formula; case; method; remark; sum of IAO charges on the outer-shell water molecules [e]
aqueous [Ge(HO2)(OH)5]²⁻; "octahedral, singlet, ligand bound by 1 O, protonated at O; ligand, in any protonation state: peroxide"; ωB97M-V/SMD//B3LYP-D4 with 12 explicit outer waters; -; -0.71
[In(CH3S)(H2O)5]²⁺ complex in water; "octahedral, singlet, ligand bound by 1 thiol S; ligand, in any protonation state: methanethiolate"; ωB97M-V/SMD//B3LYP-D4 with 12 explicit outer waters; -; 0.65
SbCl3(OH)2²⁻ (aq); square pyramidal, singlet; ωB97M-V/SMD//B3LYP-D4 with 12 explicit outer waters; a species often fell apart among outer waters; -0.48
[Ba(NH3)(H2O)8]²⁺ complex in water; capped square antiprismatic, singlet; ωB97M-V/SMD//B3LYP-D4 with 12 explicit outer waters; -; 0.50
[Ga(HCO3)(OH)(H2O)4]+ (solvent: water); "octahedral, singlet, ligand bound by 1 O, protonated at O; ligand, in any protonation state: carbonate"; ωB97M-V/SMD//B3LYP-D4 with 12 explicit outer waters; -; 0.40
Cu(C6H5O7)(H2O)3⁻ (aq); "octahedral, doublet, ligand bound by 1 alcohol OH and 2 carboxyl O, protonated at coordinated alcohol O; ligand, in any protonation state: citrate"; ωB97M-V/SMD//B3LYP-D4 with 12 explicit outer waters; -; -0.25
aqueous [HfCl(OH)2(H2O)4]⁺; pentagonal bipyramidal, singlet; ωB97M-V/SMD//B3LYP-D4 with 12 explicit outer waters; -; 0.48
[Cu(C6H5N3)(H2O)2]+ (solvent: water); "T-shaped, singlet, ligand bound by 1 ring N, protonated at ring N; ligand, in any protonation state: benzotriazole"; ωB97M-V/SMD//B3LYP-D4 with 12 explicit outer waters; -; 0.21
[CrF3(H2O)3] species in an aqueous medium; geometry: octahedral, multiplicity: 4; ωB97M-V/SMD//B3LYP-D4 with 12 explicit outer waters; -; 0.24
[TeCl3(OH)(H2O)] species in an aqueous medium; square pyramidal, singlet; ωB97M-V/SMD//B3LYP-D4 with 12 explicit outer waters; -; 0.23
Al(SO4)2(H2O)4⁻ (aq); "octahedral, singlet, ligand bound by 2 sulfuryl O; ligand, in any protonation state: sulfate"; ωB97M-V/SMD//B3LYP-D4 with 12 explicit outer waters; -; 0.04
ZrCl(OH)4(H2O)⁻ (aq); octahedral coordination, spin singlet; ωB97M-V/SMD//B3LYP-D4 with 12 explicit outer waters; a species may have a lower form; -0.24
aqueous [Zn(C4H4NO2)(H2O)5]⁺; "octahedral, singlet, ligand bound by 1 amide N; ligand, in any protonation state: succinimidate"; ωB97M-V/SMD//B3LYP-D4 with 12 explicit outer waters; -; 0.19
[Bi(HO2)(OH)(H2O)3]+ (solvent: water); "roughly square pyramidal, singlet, ligand bound by 1 O, protonated at O; ligand, in any protonation state: peroxide"; ωB97M-V/SMD//B3LYP-D4 with 12 explicit outer waters; -; 0.24
SnF(OH)4(H2O)⁻ (aq); octahedral coordination, spin singlet; ωB97M-V/SMD//B3LYP-D4 with 12 explicit outer waters; -; -0.34
aqueous [IrCl6]²⁻; octahedral, doublet; ωB97M-V/SMD//B3LYP-D4 with 12 explicit outer waters; -; -0.36
[Sb(C4H4O6)(OH)(H2O)2] species in an aqueous medium; "square pyramidal, singlet, ligand bound by 1 alcohol O and 1 carboxyl O, protonated at alcohol O and carboxyl O; ligand, in any protonation state: L-tartrate"; ωB97M-V/SMD//B3LYP-D4 with 12 explicit outer waters; -; 0.10
aqueous [Ga(C6H4NO2)(H2O)4]²⁺; "octahedral, singlet, ligand bound by 1 carboxyl O and 1 ring N; ligand, in any protonation state: picolinate"; ωB97M-V/SMD//B3LYP-D4 with 12 explicit outer waters; -; 0.61
[Mg(HPO4)(H2O)5] species in an aqueous medium; "octahedral, singlet, ligand bound by 1 phosphoryl O, protonated at phosphoryl O; ligand, in any protonation state: phosphate"; ωB97M-V/SMD//B3LYP-D4 with 12 explicit outer waters; -; 0.06
aqueous [Ce(NH2OH)(H2O)7]³⁺; "dodecahedral, doublet, ligand bound by 1 O on N, protonated at amine N; ligand, in any protonation state: hydroxylamine"; ωB97M-V/SMD//B3LYP-D4 with 12 explicit outer waters; -; 0.59
[Ni(NH3)6]²⁺ complex in water; S = 1 state in an octahedral environment; ωB97M-V/SMD//B3LYP-D4 with 12 explicit outer waters; -; 0.22
[Sn(C2O4)(H2O)2] species in an aqueous medium; "seesaw, singlet, ligand bound by 2 carboxyl O; ligand, in any protonation state: oxalate"; ωB97M-V/SMD//B3LYP-D4 with 12 explicit outer waters; -; 0.07
aqueous [Zn(C7H6N2)(H2O)5]²⁺; "octahedral, singlet, ligand bound by 1 ring N, protonated at ring N; ligand, in any protonation state: benzimidazole"; ωB97M-V/SMD//B3LYP-D4 with 12 explicit outer waters; -; 0.44
aqueous [Ru(NH3)5(H2O)]³⁺; octahedral, doublet; ωB97M-V/SMD//B3LYP-D4 with 12 explicit outer waters; -; 0.46